Computed values

AlSb (F-43m) by r2SCAN, of the electrons alone, at long wavelengths -> refractive index anisotropy (Δn) 0.000, refractive index (RI) 3.186 [observed: refractive index 3.4 (zincblende, at 785 nm)]
MoTeSe$_{2}$ (P-6m2) by r2SCAN+rVV10 -> mean atomic volume 24.1 Å3/atom
Sn$_{4}$As$_{3}$ (R-3m) by linear response in r2SCAN -> electron-phonon interaction constant λ 0.50
BeHg$_{3}$F$_{4}$ (I-4) by optB86b-vdW -> computed band gap E$_{g}$ 2.00 eV